Computed values

[TASK] an O vacancy near the interface of amorphous Al2O3 on SnO(001), 6.1 Å into the amorphous Al2O3 from interface 2, at a site bonded to 3 Al (remark: one site in one model; one charge is only metastable; a lower structure may be missing; the same calculation in HSE06 missed its lab check): (+2/+1) charge transition level above the VBM of SnO = 1.07 eV